Compound, Case, Functional, Remark, "Smallest principal static dielectric constant εs,min", Middle eigenvalue of ε_static, Static relative permittivity εr (maximum principal value)
Zr-alloyed SrTiO3 perovskite with 1 Zr on the Ti sublattice per 4 formula units, "epitaxial (001) film, +2% misfit strain, single-domain P1 phase, pseudocubic frame with a ≤ b, at 0 K and constant strain", DFT-LDA, "the same calculation in r2SCAN+rVV10 missed its lab check; for one orientation of the dopants; the cell is polar, so this may be a frozen ferroelectric's response; omits the quantum motion that keeps real SrTiO3 non-polar", 52.8, 64.1, 85.8
perovskite-type PbTiO3, "(001) film at +2% biaxial strain, space group Amm2, pseudocubic axes a ≤ b, single domain at 0 K and fixed strain", r²SCAN+rVV10 with PBEsol's Born charges and ε∞, "this method missed its lab check; the cell is polar, so this may be a frozen ferroelectric's response", 25.3, 123, 362
"MgO:Be (rock salt, 4 Be_Mg in 16 f.u.)", "one quasi-random cell, (001) film at -1% biaxial strain, space group P1, pseudocubic axes a ≤ b, single domain at 0 K and fixed strain", DFT (PBEsol), "the same calculation in r2SCAN+rVV10 missed its lab check; r2SCAN+rVV10 misses the rise in permittivity seen in real (Be,Mg)O films", 8.66, 9.63, 12.5
rutile-type TiO2, "(001) film at +1% biaxial strain, space group I212121, the ideal rutile cell's axes a ≤ b, single domain at 0 K and fixed strain", r²SCAN+rVV10 with PBEsol's Born charges and ε∞, this method missed its lab check; its symmetry isn't settled; undoped rutile TiO2 comes out much too soft, 227, 228, 407
anatase-phase TiO2 with 2 Dy substituted for Ti and 1 O atom removed in a cell of 8 formula units, "most stable ordering identified (P1), optimized at zero stress, undistorted anatase axes labeled so that a ≤ b, single-domain state at 0 K and fixed strain", DFT (PBEsol), the same calculation in r2SCAN+rVV10 missed its lab check; the anatase cell is probably only metastable; the anatase cell is partly reconstructed, 16.7, 21.0, 27.5
a (100) superlattice of rutile TiO2 and SiO2, "7 and 1 cation planes in turn, stress-free, space group P2/m, the ideal rutile cell's axes, single domain at 0 K and fixed strain", r²SCAN+rVV10 with PBEsol's Born charges and ε∞, this method missed its lab check; undoped rutile TiO2 comes out much too soft, 64.1, 103, 199
"MgO:Be (rock salt, 1 Be_Mg in 16 f.u.)", "(001) film at -2% biaxial strain, space group Cm, pseudocubic axes a ≤ b, single domain at 0 K and fixed strain", DFT (PBEsol), "the same calculation in r2SCAN+rVV10 missed its lab check; r2SCAN+rVV10 misses the rise in permittivity seen in real (Be,Mg)O films", 9.31, 10.2, 13.0
rutile TiO2 with 2 Al for Ti and 1 O vacancy in 8 formula units, "one quasi-random cell, stress-free, space group Cm, the ideal rutile cell's axes a ≤ b, single domain at 0 K and fixed strain", r²SCAN+rVV10 with PBEsol's Born charges and ε∞, this method missed its lab check; undoped rutile TiO2 comes out much too soft, 30.2, 39.8, 51.4